{"formula": "Zr6B2CS3", "sg": "P-1", "case": "neutral H interstitial, 36-atom cell", "xc": "r2SCAN+SOC", "DOS near EF (about ±0.4 eV) [states/eV per atom]": 0.306}
{"formula": "NbWMn4", "sg": "F-43m, #216", "case": "Mo_W, 1 in every 4 substituted", "xc": "DFT (LDA)", "DOS near EF (about ±0.4 eV) [states/eV per atom]": 1.423, "largest local magnetic moment (spin contribution) [μB]": 0.005}
{"formula": "W", "sg": "Im-3m", "case": "Pt substituting for W, 1 in 32", "xc": "DFT (LDA)", "DOS near EF (about ±0.4 eV) [states/eV per atom]": 0.538}
{"formula": "TaTi2Sn2Se10", "sg": "P3m1, #156", "case": "P_Se (site 9 of 10), 1 in every 30 substituted", "xc": "TM", "DOS near EF (about ±0.4 eV) [states/eV per atom]": 0.379}
{"formula": "ScHfGa6", "sg": "P4/mmm, #123", "case": "V_Sc^0, periodic cell with 32 atoms", "xc": "DFT-PBEsol", "DOS near EF (about ±0.4 eV) [states/eV per atom]": 0.353}
{"formula": "Sr2Pd4Ge3Si", "sg": "P-4m2", "case": "neutral Ge-on-Pd antisite (site 2 of 3), 30-atom cell", "xc": "DFT-r2SCAN", "DOS near EF (about ±0.4 eV) [states/eV per atom]": 0.415}
{"formula": "La5SnGe2", "sg": "Fmmm, #69", "case": "O_i^0, periodic cell with 32 atoms", "xc": "DFT-PBEsol", "remark": "doubtful: this method may have relaxed the cell to another structure than the given one", "DOS near EF (about ±0.4 eV) [states/eV per atom]": 1.000}
{"formula": "NbPd2Al3", "sg": "P4/mmm, #123", "xc": "HISS", "DOS near EF (about ±0.4 eV) [states/eV per atom]": 0.248}
{"formula": "Ge7Si4C3", "sg": "Cm, #8", "case": "N_C (site 1 of 3), 1 in every 9 substituted", "xc": "DFT-PBEsol", "remark": "doubtful: it relaxed to a cell whose proportions differ from the given one's by over 8%", "DOS near EF (about ±0.4 eV) [states/eV per atom]": 0.132}
{"formula": "Pt2PdSe6", "sg": "P-31m, #162", "xc": "HSE06+D3(BJ)", "DOS near EF (about ±0.4 eV) [states/eV per atom]": 0.187}
{"formula": "YPdZnGe2", "sg": "I-4m2, #119", "case": "V_Zn^0, periodic cell with 25 atoms", "xc": "HSEsol", "DOS near EF (about ±0.4 eV) [states/eV per atom]": 0.223}
{"formula": "Ti2MoAu", "sg": "Fm-3m", "xc": "r2SCAN-L", "DOS near EF (about ±0.4 eV) [states/eV per atom]": 0.875}
{"formula": "Pt2SeS", "sg": "P4/mmm, #123", "xc": "DFT-PBEsol", "DOS near EF (about ±0.4 eV) [states/eV per atom]": 0.493, "Voigt–Reuss–Hill shear modulus [GPa]": 34.21, "VRH-averaged elastic modulus E [GPa]": 95.93, "energy relative to the composition-weighted average of PtS and PtSe in their Fm-3m forms [meV atom⁻¹]": 36.14, "Poisson's ratio (Voigt–Reuss–Hill average)": 0.402, "speed of sound (longitudinal, polycrystalline) [km s⁻¹]": 4.084}
{"formula": "Ba2AgIn2", "sg": "C2/m, #12", "case": "Tl_In (3-fold site), 1 in every 12 substituted", "xc": "rev-vdW-DF2", "DOS near EF (about ±0.4 eV) [states/eV per atom]": 0.592}
{"formula": "Mg3CuAl3Ge2", "sg": "P31m, #157", "case": "Sb_Ge, 1 in every 6 substituted", "xc": "DFT (LDA)", "DOS near EF (about ±0.4 eV) [states/eV per atom]": 0.279}
{"formula": "CdSnTe2", "sg": "P4/mmm, #123", "xc": "DFT-PBEsol", "DOS near EF (about ±0.4 eV) [states/eV per atom]": 0.263, "Voigt–Reuss–Hill shear modulus [GPa]": 22.03, "VRH-averaged elastic modulus E [GPa]": 57.83, "Poisson's ratio (Voigt–Reuss–Hill average)": 0.313, "speed of sound (longitudinal, polycrystalline) [km s⁻¹]": 3.403, "polycrystalline transverse sound velocity [km s⁻¹]": 1.776}